GaN (wurtzite), Sc content 66.7% of cation sites, stress-free, one quasi-random Sc32Ga16N48 cell by HSE06 hybrid DFT (remark: this method missed its lab check) => calculated band gap (counting any defect levels) 2.5 eV
RuO(CH2CHCH2)* → Ru(CH2CHCH2)* + O* on Ru(0001) by rev-vdW-DF2 (remark: this method puts whole depositions too far uphill) => reaction energy (each species adsorbed separately) -0.28 eV
strontium- and zirconium-codoped wurtzite GaN, with 12.5% and 12.5% of cation sites occupied, respectively, stress-free, one quasi-random Ga36Sr6Zr6N48 cell by r2SCAN meta-GGA (remark: not checked against measurements) => longitudinal sound speed along c at open circuit 6.71 km/s
adsorbed NH3 on an isolated S-deficient MoS2 monolayer, one out of every 16 upper-face S atoms being absent, coverage 0.72 per nm², intact by HSE06-D3//r2SCAN+rVV10 (remark: not checked against measurements) => adsorption energy (negative if bound) -0.42 eV
polar o-ZrO2 co-doped with cation-site Y (3.12%) and anion-site F (1.56%), stress-free, one quasi-random Zr31YO63F cell, uniform polarization reversal with the polar and spacer layers swapping roles by r2SCAN meta-GGA (remark: the same calculation in r2SCAN+rVV10 missed its lab check; real films switch at far lower fields) => intrinsic coercive field from the path's steepest slope (forward) 9.9 MV/cm, intrinsic coercive field from the path's steepest slope (backward) 8.4 MV/cm
lone nickel adatom on monolayer WSe2 by r2SCAN+rVV10 => distance to the nearest Se atom (at its lowest site) 2.21 Å, height above the clean surface's outermost atom (at its lowest site) 0.95 Å, Bader charge (at its lowest site) 0.22 e, magnitude of its Hirshfeld spin moment (at its lowest site) 0.00 μB
a-Al2O3 (7.2 OH/nm²), surface Al atom (bonded to 4 O; 3.0 Å below the adsorbate-free surface's top heavy atom) beside reacted Hf(NEtMe)4 (turned into C12H33HfN4 (with H from the slab, on O)), coverage 0.45 per nm² by HSE06 ΔSCF on r2SCAN+rVV10 geometries (remark: its lab check passed, but had no case like this; one small patch, and a learned potential made the glass; the surface is metastable, as it has a lower form; other products may be lower) => core-level Al 2p3/2 binding-energy shift (relative to the substrate's own line) 0.11 eV
gas-phase dissociation TeH(OEt) → Te(OEt) + H by ωB97M-V//ωB97X-D3(BJ) (remark: not checked against measurements) => bond dissociation energy at 0 K 2.60 eV
monoclinic Ga2O3, oxygen divacancy, on the O site with 3 Ga neighbours at a mean 1.91 Å and the O site with 3 Ga neighbours at a mean 1.87 Å, net spin 1 μB at charge +3 and 0 μB at charge +2, in a metastable form at charge +3 by DD-r2SCAN (remark: one charge is never the lowest (negative U); the pair isn't bound at some charges; the host also self-traps holes; such barriers missed their lab check, and real ones can be far lower) => classical capture barrier from the configuration-coordinate curves (hole capture at charge +2) 0.01 eV, Marcus capture barrier (hole capture at charge +2) 0.00 eV
Magnéli phase V5O9 by RPBE//rev-vdW-DF2 (remark: not checked against measurements; open d shells are described poorly without a U) => harmonic enthalpy of formation at 298 K (from solid V and O2 gas at 1 bar) -2.164 eV/atom
wet-etch step in which aqueous H2PO4⁻ breaks the Si-O bond of the SiO2 cluster model Si(OSiH3)2(OH)-OSiH3, 3 further explicit waters, etchant at 1 mol/L, associative path by r2SCAN-D4/SMD//B3LYP-D4 (remark: this method missed its lab check) => Gibbs energy barrier at 25 °C (largest rise from the reactants or any minimum reached first) 49.2 kJ/mol, log10 of the Eyring rate per bond in s⁻¹ (25 °C, 1 mol/L of etchant) 4.2
R-stacked bilayer BN switching from Ab Bc to Ab Ca stacking by interlayer sliding, under a vertical pressure of 4 GPa, sites lettered from the bottom, anions in capitals by DFT-LDA (remark: not checked against measurements) => lattice constant (fixed at the lone layer's) 2.489 Å, change in the electrostatic potential step (vacuum above minus below) -552.6 mV, switchable 2D polarization (half the magnitude of the change in the vertical dipole per area) 2.447 pC/m, sliding barrier 10.18 meV per unit cell, sliding barrier per area 1.896 meV/Å², peak interlayer shear stress 656 MPa
gaseous GeH2(py), py: pyridine by PBE0-D3(BJ) => dipole moment 6.48 D, HOMO energy -5.44 eV, calculated HOMO-LUMO gap 3.48 eV, zero-point energy 274.9 kJ/mol, standard entropy at 298 K 365 J/(mol K), harmonic wavenumber of the strongest infrared band 1860 cm-1
Al(111) with its terrace covered by 0.9 F per nm², etch step *Al + *F → AlF(g) (the Al is an adatom, and takes F from the terrace), 1.10 nm² cell by r2SCAN+rVV10 (remark: not checked against measurements; a higher saddle may lie on the way) => activation barrier 0.05 eV, reverse barrier (from the adsorbed products) 0.26 eV, overall barrier (largest rise from any state to a later one, desorption included) 1.21 eV
SbI3 adsorbed on hydroxylated α-cristobalite SiO2(101) with 4.9 single Si–OH groups per nm², coverage 0.61 per nm², intact by rev-vdW-DF2//r2SCAN+rVV10 (remark: the same calculation in r2SCAN+rVV10 missed its lab check) => adsorption energy (negative if bound) -0.67 eV
wurtzite ZnO [P63mc], N on O's site, net spin 2 μB at charge +1 and 1 μB at charge 0 by HISS + one-dimensional multiphonon theory with HSE06 coupling (remark: one charge is never the lowest (negative U); near or past the s-wave limit, so it only shows fast capture; such values missed their lab check badly, and real capture can be far faster) => direct multiphonon capture cross-section at 300 K (hole capture at charge 0) 5.8e-14 cm²
IrO2 [No. 136], (111) top surface, current in that plane and perpendicular to [10-1], single crystal with fully diffuse surfaces by r2SCAN + a Boltzmann size-effect model (remark: not checked against measurements; its bulk resistivity comes from a calculation that missed its lab check) => square-wire resistivity at 295 K (5 nm wide) 31.4 μΩ cm, square-wire resistivity at 295 K (10 nm wide) 19.6 μΩ cm, square-wire resistivity at 295 K (20 nm wide) 13.6 μΩ cm
I-loss channel forming SiFI2⁻ in DEA to gaseous SiFI3 by r2SCAN-D4//ωB97X-D3(BJ) (remark: not checked against measurements) => thermochemical threshold energy at 0 K -0.04 eV
CH3NC(CH3)NCH2 adsorbed on Co/Si-terminated CoSi(100) precovered with 6.8 SiCl per nm², 1.17 nm² cell by rev-vdW-DF2 (remark: the layer rearranges into a higher form than its reference, and a lower one may exist; an adsorbed state may be short-lived; the layer has a lower arrangement that the search missed) => net Bader charge on the adsorbate -1.17 e, work function change on adsorption -0.51 eV, highest harmonic wavenumber of the adsorbate 3075 cm-1
CF3CCF2 + F channel of gas-phase C3F6 dissociation, parent molecule: hexafluoropropene by B2GP-PLYP-D3(BJ)//ωB97X-D3(BJ) (remark: not checked against measurements) => bond dissociation energy at 0 K 5.05 eV
F on O's site in amorphous In-Ga-Zn oxide (In:Ga:Zn = 1:3:2), at an O site originally bonded to Ga at 1.87 Å, In at 2.07 Å, In at 2.07 Å by r2SCAN meta-GGA (remark: a learned potential made the glass; not checked against measurements; one site in one model) => reaction energy of filling the O vacancy (negative if favourable) (from ½F2, charge 0 when empty and +1 when filled, Fermi level at the conduction band minimum) -4.18 eV, reaction energy of filling the O vacancy (negative if favourable) (from ½F2, charge +2 when empty and +1 when filled, Fermi level at the conduction band minimum) -5.10 eV
monoclinic ZrO2 [P21/c], interstitial H, charge 0, spin 1/2, about C1 symmetry, nucleus: O with 4 Zr at 2.15 to 2.29 Å, 2.15 Å from the atom with the most spin by HSE06 hybrid DFT (remark: this charge is never the stable one) => principal ¹⁷O hyperfine value (smallest in size) 6.10 MHz, principal ¹⁷O hyperfine value (middle in size) 8.37 MHz, principal ¹⁷O hyperfine value (largest in size) -12.4 MHz, core-polarization part of the isotropic ¹⁷O hyperfine coupling 3.22 MHz
the reactant complex of the gas-phase insertion InCl3 + SiCl2 → In(SiCl3)Cl2, singlet by ωB97X-D3(BJ) => entropy at 298 K and 1 bar relative to the separated reactants -162.6 J/(mol K), In-Cl distance (additional bond between the two reactants) 2.46 Å, In-Cl Mayer bond order (additional bond between the two reactants) 0.54, total Hirshfeld charge on the first reactant's atoms -0.01 e
gas-phase dissociation SeMeCl⁻ → SeMe⁻ + Cl by ωB97M-V//ωB97X-D3(BJ) (remark: not checked against measurements) => dissociation energy at 0 K 2.39 eV
Ta4N5 [I4/m], r2SCAN structure by DFT (PBEsol) => mean Fermi velocity 8.78 ×10⁵ m/s
dissociative ionization of gas-phase TiCl2(OH)2 by electron impact to give TiCl(OH)2⁺ + Cl + 2e⁻ by ωB97M-V//ωB97X-D3(BJ) (remark: not checked against measurements) => thermochemical threshold energy at 0 K 11.96 eV
clean silicon (111) surface with a 2×2 array of adatoms, reaction SiH4(g) → SiH3* + H* (dissociative adsorption; SiH3 goes to the Si rest atom and H to the Si adatom) at an adatom and the nearest rest atom (bare Si and bare Si), 1.54 nm² cell by HSE06-D3(BJ)//r2SCAN+rVV10 (remark: not checked against measurements) => adsorption energy before reaction (negative if bound) -0.37 eV, reaction energy (from the separated reactants to the product) -2.13 eV
a-In–Ga–Zn–O with cation ratio In:Ga:Zn = 1:1:2, O atom (bonded to 2 In, 1 Ga and 1 Zn; 3.38 Å from the defect) at an O vacancy holding two H (charge 0; as two H on metals; the missing O was bonded to 2 In and 2 Zn; nearest metals Zn at 1.8 Å, In at 2.2 Å, In at 2.4 Å, Zn at 3.0 Å and Ga at 3.4 Å) by LAK on r2SCAN geometries (remark: such values missed their lab check; a learned potential made the glass; the sign means little, as η is near 1) => quadrupole coupling C_Q of ¹⁷O -2.11 MHz
wurtzite AlN, P incorporated on the Al sublattice, charge +1, spin 1/2, about Cs symmetry, nucleus: P with 4 N at 1.75 to 1.84 Å, part of the defect and with the most spin by r2SCAN on HSE06 geometries (remark: this charge is never the stable one) => net spin on the atom (in its Voronoi cell) 0.369 electrons
the reaction Rh(CH3)(PF3)2* + H* → Rh(PF3)2* + CH4* on Rh(211) by harmonic transition-state theory on rev-vdW-DF2 (remark: this method missed its lab check on barriers; the barrier may be far too high, as the path may not begin at the reactant's lowest pose) => log10 of the forward rate constant in s⁻¹ (200 °C, per site at unit coverages) 2.8, log10 of the forward rate constant in s⁻¹ (300 °C, per site at unit coverages) 4.7, log10 of the forward rate constant in s⁻¹ (400 °C, per site at unit coverages) 5.9, log10 of the backward rate constant in s⁻¹ (300 °C, per site at unit coverages) 0.3
Si–Si bond rupture in aqueous medium with F⁻ as the etching species (silicon represented by the cluster Si(SiH3)F2–SiH3), 3 further explicit waters, etchant at 1 mol/L, associative path by DLPNO-CCSD(T)/CBS//B3LYP-D4 plus ωB97M-V/SMD solvation (remark: this method missed its lab check) => Gibbs energy barrier at 25 °C (largest rise from the reactants or any minimum reached first) 58.7 kJ/mol, log10 of the Eyring rate per bond in s⁻¹ (25 °C, 1 mol/L of etchant) 2.5
6-atom iridium cluster on the (111) surface of silver, lowest heaped or upright form by r2SCAN+rVV10 => shortest Ir-Ir distance within the cluster 2.34 Å, shortest distance to a surface Ag atom 2.70 Å, net Bader charge on the cluster -0.37 e, net Hirshfeld spin moment on the cluster 3.2 μB, adhesion energy against the free cluster frozen in this shape (positive if bound) 8.10 eV